Calculated properties

Q: What does r2SCAN+rVV10//rev-vdW-DF2 give for the surface reaction N2H4(ads) → 2 NH2(ads) on Ir(111) with 1.9 preadsorbed Cp ligands per nm² (1.61 nm² cell) (remark: the same calculation in rev-vdW-DF2 missed its lab check on clean surfaces' barriers; the layer has a lower arrangement that the search missed; any barrier to entering the layer is left out)?
A: The energy of the transition state relative to the gas-phase reactant is -1.18 eV.